HSE06, as a correction to r²SCAN+rVV10 predicts that a (010)-oriented orthorhombic CsCuS surface (Cmcm) has an ionisation potential at the HSE06 level of 3.49 eV and an EA (HSE06, most stable surface) of 0.80 eV.

r²SCAN predicts that tetragonal TiGaAl2 (I4/mmm) has a density of 4.56 g/cm³, a ΔE vs. competing phases of -2 meV/atom, a cohesive energy of 4.12 eV atom⁻¹ and an electronic DOS g(E_F) of 0.36 per eV per atom.

r²SCAN gives a (110)-oriented tetragonal LiPr2Ni2 surface (P4/mbm) a N adsorption energy (r2SCAN) of -1.53 eV.

r²SCAN+rVV10 gives rhombohedral RbSn2CN3H6Br6 (R3) an E_form of -0.71 eV atom⁻¹.

r²SCAN predicts that monoclinic K2La2Zr3O10 (P2_1/c) has a volume per atom of 15.1 Å3/atom.

r²SCAN predicts that tetragonal TaW10Mo3As (P4/nmm) has an E_form of -0.04 eV atom⁻¹.

r²SCAN+rVV10 gives SrTeO3 (P21/c) an E_form of -2.17 eV atom⁻¹.

HSE06 gives triclinic Cs2Sb2TeS3 (P-1) a calculated E_gap of 1.81 eV.